Simulation summary

compound, space group, functional, maximum polar-mode LO frequency ωLO [cm⁻¹]
TlClO4, Pnma, r2SCAN, 1174
ordered ZnSe0.875S0.125, F-43m, r2SCAN, 290
Tl2Hg2PdCl8, C2/m, r2SCAN and r2SCAN+rVV10, 347
Sn2IF3, C2221, r2SCAN, 441
Na2Ba2UO2S4, P-1, r2SCAN, 727
Ca2V3O8, P63, r2SCAN+U and HSE06, 788
MnHfTiO6, P42nm, r2SCAN+U and HSE06, 789
Cs2Co3S4, Ibam, r2SCAN and HSE06, 348
SrZnAsF, P4/nmm, r2SCAN, 373
BaZn2Si2O7, Cmcm, r2SCAN, 1064
Y(SeO3)F, P21/m, r2SCAN, 905
TeSe, P1, r2SCAN and r2SCAN+rVV10, 204
Mg2ZnSeS2, Cmc21, r2SCAN, 402
CsCl-type CsAu, -, r2SCAN, 74
Ba3YFe2O9, P3m1, r2SCAN+U and HSE06, 772
AuIrS2, P63/mmc, r2SCAN, 410
CsHoS2, R-3m, r2SCAN and r2SCAN+rVV10, 295
TlBS3, P21/c, r2SCAN, 749
Bi2MgPtO6, P21/c, r2SCAN, 628
BaCu2SiSe3S, P1, r2SCAN and r2SCAN+rVV10, 518
BaRuO3, P3m1, r2SCAN and PBEsol+U, 669
orthorhombic perovskite TbRhO3, -, r2SCAN, 648
MgV2O4, C2/c, r2SCAN+U and HSE06, 765
VSbO4, I41md, r2SCAN+U and HSE06, 789